First-principles data

When interstitial Hf in Lu4Hf3O12 [P-1] is calculated with DD-RSH-CAM, the (+4/+3) CTL above the VBM is 4.91 eV, the (+4/+3) CTL below the CBM is 2.53 eV, the (+3/+2) CTL above the VBM is 4.98 eV, the (+3/+2) CTL below the CBM is 2.46 eV, the (+2/+1) CTL above the VBM is 5.82 eV and the (+2/+1) CTL below the CBM is 1.62 eV.
When substitutional Mg on the Cu site in Cu2AlBS4 [I-4] (growth environment most conducive to this defect, lattice site 2c (0, 0.5, 0.25)) is calculated with r2SCAN with HSE06 band edges (remark: further charges may be stable), the charge-state +1 formation energy (EF at the VB maximum) is -0.05 eV, the charge-state 0 formation energy (EF at the VB maximum) is 2.73 eV and the charge-state -1 formation energy (EF at the VB maximum) is 5.43 eV.
When the (100) surface plane of Mg2TaN3 [C2/c] (terminated by MgN over TaN, from the bulk band edges) is calculated with r²SCAN, the CBM depth below vacuum is 2.00 eV.
We ran HSE06 on the (01-15) surface plane of AuCrS2 [R-3m] (terminated by a half-occupied layer of Au over S, from the bulk band edges) and found that its CBM depth below vacuum is 4.15 eV.